Simulation summary

Boltzmann equation in r2SCAN+rVV10 run on Mg3ZnTe4 in I-42m, temperature: 300 finished: average lattice thermal conductivity at 300 K (r2SCAN+rVV10) = 11.04 W/m-K, lattice contribution to the thermal conductivity along the least conducting axis at 300 K, calculated by solving the BTE with the r²SCAN functional = 10.77 W/m-K, κL,max/κL,min at 300 K (r2SCAN, BTE) = 1.04, average phonon broadening relative to mode frequency at 300 K from the BTE with the r2SCAN functional = 0.97 %, off-diagonal share of the lattice thermal conductivity at 300 K from r2SCAN Boltzmann transport = 0.84 %